DFT results

Crystal & Case & Method & r(Si–O_leaving) [angstrom] & Si–F bond distance (new bond) [angstrom] & ∠(new bond, bond to LG) [deg] \\
\hline
first intermediate in the aqueous cleavage of the Si-O bond of Si(OH)-O at a corner of the prism Si6O9, on the edge between its two triangles, whose other corners bear H (a cluster model of SiO2) by HF & 3 further explicit waters, etchant at 1 mol/L, associative path; at this point: adduct & B3LYP-D4/C-PCM & 1.674 & 1.714 & 91 \\